First-principles data

We ran r2SCAN+rVV10 on the band of the Si-O stretch of OH bonded to Si (mixed with the motion of the slab's own bonds; bend of OH bonded to Si; 5 modes per cell) at the reacting site before the step O-Hf(C5H5)(OH)2* + H2O → O-Hf(OH)3* + CpH (earlier: HfCp(NMe2)3 binds at O-H and loses NMe2 as HNMe2, then H2O replaces the grafted group's NMe2 with OH, releasing HNMe2 (twice)) on α-cristobalite SiO2(101) with 4.9 single silanols per nm² (1.6 nm² cell) (remark: such values missed their lab check in r2SCAN+rVV10) and found that its ω_harm (intensity-weighted mean) is 933 cm⁻¹ and its harmonic freq. (deuterated, H → D) is 914 cm⁻¹.